Simulation summary

| compound | system | theory | remark | isotropic part of the ²⁵Mg hyperfine tensor [MHz] | anisotropic ²⁵Mg hyperfine coupling constant b (A∥ = a + 2b) [MHz] |
|---|---|---|---|---|---|
| MgO | sodium–nitrogen defect pair (Na(Mg)–N(O)), charge 0, spin 1, about C2v symmetry, nucleus: Mg with 5 O at 2.02 to 2.12 Å and 1 N at 2.22 Å, 2.22 Å from the atom with the most spin, mean of 4 alike | HSE06 | the isotropic part lacks core polarization | 1.76 | -0.50 |